Simulation summary

With LDA (VWN), we obtain for orthorhombic Ti₂CN (Pnnm, No. 58) (lattice fixed to that of Zr₂CN) a theoretical band gap Eg of 0.00 eV.